Computed values

We ran hybrid DFT (HSE06) on NaLuF4 (space group P4/mmm) and found that its calculated energy band gap is 8.96 eV. When Ga3Sc (space group P63/mmc) is calculated with DFT (r2SCAN), the heat of formation is -0.46 eV per atom.